Computed values

GeAs4Se8 (F-43m, cubic) | r2SCAN+rVV10 | volume: 25 Å³/atom
wolframite-type indium orthoniobate | DD-r2SCANH with spin-orbit coupling | excess of the least direct gap over the band gap by DD-r2SCANH: 0.13 eV
CuAu-I ordered InGaAs2 (P-4m2), (100) surface | r2SCAN+rVV10 | semilocal electron affinity: 4.67 eV | semilocal ionisation energy: 5.02 eV
RuCo3 (Fm-3m, cubic) | r2SCAN meta-GGA | magnetic moment: 1.9 μB/atom
AlTi2C MAX phase(10-10) surface (P63/mmc, hexagonal) | r2SCAN meta-GGA | work function: 4.1 eV
Fe13Ga3 (Pm-3m), (100) surface, slab: large | RPBE | adsorption energy of H by RPBE: -0.31 eV | adsorption energy of S by RPBE: -2.48 eV | adsorption energy of H less that of S by RPBE: 2.17 eV
Ca2BiO6As (Cmc21, orthorhombic) | r2SCANh | calculated band gap: 4.5 eV
Mg2Mo3O8 (P63mc), neutral Mo vacancy | r2SCAN meta-GGA | change of the net moment by a vacancy: 0.00 μB